Calculated properties

*SiF2 → *SiF + *F on C54-TiSi2(111) (Si-terminated) by harmonic transition-state theory on r²SCAN+rVV10//rev-vdW-DF2 (remark: the same calculation in rev-vdW-DF2 missed its lab check on barriers; the surface itself rearranges) -> lg(k_fwd/s⁻¹) at 200 °C 1.5, lg(k_fwd/s⁻¹) at 300 °C 3.3, lg(k_fwd/s⁻¹) at 400 °C 4.6, log10 of the reverse rate constant in s⁻¹ at 300 °C, per site at unit coverages 8.3, log10 of the reactive sticking probability at 300 °C 0.0
zinc–thallium neutral-atom pair in isolation, lowest electronic state found, relative to the separate atoms by scalar-relativistic MP2 (remark: not checked against measurements; lacks spin-orbit coupling, which matters here) -> pair interaction energy at an interatomic distance of 1.8 Å 6.137 eV, pair interaction energy at an interatomic distance of 2 Å 2.546 eV, pair interaction energy at an interatomic distance of 2.2 Å 0.944 eV, pair interaction energy at an interatomic distance of 2.4 Å 0.212 eV, pair interaction energy at an interatomic distance of 2.6 Å -0.117 eV
single K atom on freestanding 1H-WS2 monolayer with an S divacancy formed by removing the top and bottom S atoms of one column, where it lands by r²SCAN+rVV10 -> Bader charge of K 0.89 e, μ_K (Hirshfeld) 0.01 μ_B, spin moment of the whole cell (N↑ − N↓) 1 μ_B, nearest-neighbour K–W distance 3.70 Å
the reaction RhCl(CO)2* + AlH3* → AlH3Cl* + Rh(CO)2* on Al/Rh-terminated RhAl(110) by harmonic transition-state theory on RPBE//rev-vdW-DF2 (remark: further bonds break past the saddle) -> log10 k_fwd (s⁻¹ per site, unit coverages) at 200 °C 5.1, log10 k_fwd (s⁻¹ per site, unit coverages) at 300 °C 6.4, log10 k_fwd (s⁻¹ per site, unit coverages) at 400 °C 7.4, log10 of the reverse rate constant in s⁻¹ at 300 °C, per site at unit coverages -2.7
Σ3 (112)[1-10] STGB in fcc Au by PBEsol (remark: not checked against measurements) -> ideal work of separation 2.01 J/m²
cubic gallium arsenide, substitutional Ba on the Ga site (Ba_Ga), charge -1, Ba relaxed off the site, no free-carrier scattering by r²SCAN + T-matrix and Boltzmann transport (remark: this method missed its lab check on dopants that give free carriers; the defect's scattering is probably a little low; rough, as an atom is too loosely held to be harmonic) -> defect concentration at which κ_latt(300 K) is 10% below its defect-free value 2.6e+18 cm⁻³, defect concentration at which κ_latt(300 K) is 50% below its defect-free value 4.1e+19 cm⁻³
low-density a-InGaZnO4 (ρ = 5.24 g/cm³), O atom (neighbours Ga at 1.88 Å (which has 4 O), Zn at 2.01 Å (4 O), Zn at 2.02 Å (4 O), Zn at 2.14 Å (4 O)), defect-free, quenched sample 8 by r2SCAN (remark: not checked against measurements; a learned potential made the glass) -> O 1s binding energy shift without final-state effects, relative to the O average in the defect-free film 0.24 eV
amorphous In-Zn oxide (In:Zn = 1:1), O atom (bonded to 3 In and 1 Zn; 3.74 Å from the defect) at an O vacancy holding one H (charge +1; as H on metal; the missing O was bonded to 1 In and 3 Zn; nearest metals Zn at 1.9 Å, In at 1.9 Å, Zn at 2.1 Å, Zn at 2.6 Å and Zn at 3.3 Å) by LAK on r²SCAN geometries (remark: such values missed their lab check; a learned potential made the glass) -> ¹⁷O NMR quadrupolar coupling parameter C_Q -2.87 MHz
amorphous C96H54 (a-C:H, [H] = 36 at.%), one He atom, at one cell's bottleneck, centred 1.75 Å from the nearest atom of the undisturbed glass, closest contact He to H 1.84 Å, at the transition state by r²SCAN+rVV10 (remark: the glass is a bond-switching model) -> Bader charge on He -0.02 e, greatest distance moved by any atom of the glass 0.10 Å, glass strain energy 0.03 eV
hydroxylated monoclinic HfO2(-111), with 2.3 terminal OH and 2.3 bridging OH per nm², band of the rock of CH3 bonded to C (mixed with the twist of CH2 bonded to C and S; C-C stretch of CH3 bonded to C; the higher in wavenumber of 2 such; 2 modes per cell) at the reacting site after the step OH* + EtSH → SEt* + H2O, 1.3 nm² cell by PBEsol (remark: not checked against measurements; the product may have lower forms; rough, from few k-points) -> per-cell infrared absorption intensity summed over x and y in the surface plane 1.6 km/mol
single Sn-for-Ni substitution 0.2 Å under the mixed Al–Ni termination of NiAl(110), Sn relaxes off the site by rev-vdW-DF2 (remark: this method missed its lab check on pure metals) -> substitution energy (Sn taken from solid α-Sn, Ni returned to ferromagnetic solid Ni) 0.27 eV, energy of the impurity at this site relative to the same kind of site 4.2 Å deep (negative means more stable here) -3.36 eV
Mo on Ni's site in amorphous Ni55W45, mean over sites by r2SCAN (remark: not checked against measurements; a learned potential made the glass; only 1 site gave a value; sites were chosen for an easy hop of the host's atom) -> Em into a neighbouring V_Ni 0.21 eV
Ru(0001), with a quarter layer of O in hcp hollows (2×2), C atom (bonded to 3 H and C) of intact adsorbed Pt(MeCp)Me3, coverage 0.99 per nm² by RPBE ΔSCF on r²SCAN+rVV10 geometries (remark: its lab check passed, but had no case like this; partly dissociated, with a bond stretched by over 18%) -> C 1s BE (vs. EF, one-point calibration to experiment) 284.97 eV
cubic scandia, N-vacancy pair (N_O–V_Sc), charge +2, C1 symmetry, local vibrational mode: the 3rd highest of 3 by RPBE at r²SCAN's lattice (remark: its lab check passed, but had no case like this) -> harm. freq. 797 cm^-1
F-modified W(110) (3.5 F nm⁻² added to the bare surface), recoil ejection of F from the surface, kick along the outward normal to the F atom, which has 2 F-W bonds to the surface and is outermost, 0.85 nm² cell at 0 K, one trajectory after a recoil of 5.498 eV by r²SCAN molecular dynamics -> potential energy change at 7.44 fs 1.03 eV, potential energy change at 16.12 fs 2.47 eV, potential energy change at 24.89 fs 3.39 eV, potential energy change at 37.8 fs 4.11 eV, potential energy change at 53.1 fs 4.35 eV, potential energy change at 67.26 fs 4.43 eV
sodium–thallium neutral-atom pair in isolation, lowest electronic state found, head-on collision, by centre-of-mass energy by scalar-relativistic MP2 (remark: not checked against measurements; lacks spin-orbit coupling, which matters here) -> distance of closest approach r0 at E = 1 eV 2.206 Å, distance of closest approach r0 at E = 3 eV 1.951 Å, distance of closest approach r0 at E = 10 eV 1.617 Å, distance of closest approach r0 at E = 30 eV 1.326 Å, distance of closest approach r0 at E = 100 eV 1.041 Å
clean Si(001)-2×1 at an in-plane strain of +3.0%, reaction Si2H6(g) → SiH3* + SiH3* (dissociative adsorption; the two halves go to facing atoms of two dimer rows) at whichever two nearby dimer atoms give the lowest path (bare Si and bare Si), 2.51 nm² cell by r²SCAN+rVV10 (remark: not checked against measurements; a bare dimer is flat rather than buckled in some state; on this stretched face a flat dimer may be lower) -> reactant adsorption energy (negative if bound) -0.62 eV, reaction energy ΔE, separated reactants → product -2.53 eV, reaction energy for the lowest-energy site found, from separated reactants to product -2.67 eV
HfCl⁻ + NH3⁺ ion-pair channel of gas-phase HfCl(NH3) under electron impact by CCSD(T)//ωB97X-D3(BJ) (remark: not checked against measurements) -> thermochemical reaction threshold ΔE(0 K) 10.81 eV
a-Si3N4 surface bearing 4.3 NH2 groups and 4.3 NH groups per nm², reaction N-H* + MoCl5 → N-MoCl4* + HCl at a full inhibitor layer of benzoic acid (bound by PhCOOH + NH2* → C7H5O2* + NH3; 4.3 per nm²), less one molecule per cell,, 1.16 nm² cell by HSE06-D3(BJ)//r²SCAN+rVV10 (remark: not checked against measurements; its edge-sharing tetrahedra may be unusually reactive; its electronic state is in doubt; one patch of a glass that a learned potential made; the slab has a lower form) -> energy barrier with respect to the adsorbed state 1.86 eV
amorphous In-Zn mixed oxide with a molar In-to-Zn ratio of 1:5, O atom (bonded to 4 Zn; 3.87 Å from the defect) at interstitial H (charge +1; as a hydroxyl; nearest metals Zn at 2.4 Å, Zn at 2.4 Å, Zn at 2.4 Å, Zn at 2.5 Å and Zn at 2.5 Å) by r2SCAN (remark: such values missed their lab check; a learned potential made the glass) -> ¹⁷O NMR quadrupolar coupling parameter C_Q 2.65 MHz, asymmetry parameter η of the electric field gradient tensor 0.81
otherwise H-passivated Si(110) surface, reaction I* + H* → HI(g) (recombinative desorption) at two bonded surface atoms (Ge-I and Ge-H), 1.25 nm² cell by transition-state theory on HSE06-D3(BJ)//r²SCAN+rVV10 with a ωB97M-V cluster correction (remark: r2SCAN+rVV10 missed its lab check on barriers; the products lie above the transition state) -> log10 k (k in s⁻¹) at 400 °C -2.3, log10 k (k in s⁻¹) at 600 °C 1.3, log10 k (k in s⁻¹) at 800 °C 3.6, log10 k (k in s⁻¹) at 1000 °C 5.2
ZrF4 in its bulk form [C2/c], etch reaction ZrF4(s) + 2 H(Me2amd)(g) → ZrF2(Me2amd)2(g) + 2 HF(g) (Me2amd = N,N'-dimethylacetamidinate) by RPBE//r²SCAN+rVV10 (remark: only r2SCAN+rVV10 has a lab check's verdict) -> energy of the overall reaction per atom removed 1.79 eV
adsorbate-free Rh(111), N atom (bonded to 2 C and Si, and to Rh of the surface; one of 2 alike) of intact adsorbed SiH(NMe2)3, coverage 1.01 per nm² by RPBE ΔSCF on r²SCAN+rVV10 geometries (remark: its lab check passed, but had no case like this; partly dissociated, with a bond stretched by over 18%; at best metastable, as a reacted form is lower) -> N 1s BE (vs. EF, one-point calibration to experiment) 398.24 eV
NP-SnPdLa, r2SCAN structure, axes b < a < c by PBEsol -> ballistic conductance per unit area across the (001) plane 0.308 ×10¹⁵ S/m², ballistic conductance per unit area across the (100) plane 0.357 ×10¹⁵ S/m², ballistic conductance per unit area across the (010) plane 0.438 ×10¹⁵ S/m², ballistic conductance per unit area across the (110) plane 0.408 ×10¹⁵ S/m², ballistic conductance per unit area across the (101) plane 0.349 ×10¹⁵ S/m², ballistic conductance per unit area across the (011) plane 0.418 ×10¹⁵ S/m²